First-principles data

HSEsol run on monoclinic Na2In2Sb7As (#11) finished: volume = 30.7 Å³ per atom
hybrid DFT (HSE06) run on LiCuSn2Te2Se (P63mc) finished: theoretical E_gap = 0.83 eV
r²SCAN+rVV10 run on trigonal NaLi11P4 (#156) finished: theoretical smallest valence-to-conduction band separation at the same k-point = 2.22 eV
r²SCAN+U run on monazite-type CeVO4 finished: ΔHf = -3.15 eV per atom
DFT (r2SCAN) run on monoclinic ZnGa2GeN4 (#7) finished: shear modulus G = 108 GPa, elastic modulus (E) = 274 GPa
hybrid DFT (HSE06) run on cubic LiZrPtGa (#216) finished: volume = 15.6 Å³ per atom
DFT (r2SCAN) run on tetragonal TiPd5Hg2 (#139) finished: density = 12.57 g/cm3, decomposition energy ΔEd (compound minus competing phases) = 40 meV per atom, cohesive energy Ec = 3.67 eV per atom, density of states at the Fermi level = 0.43 per eV per atom
HSEsol run on cubic BaYMnH6 (#216) finished: ΔHf = -0.43 eV per atom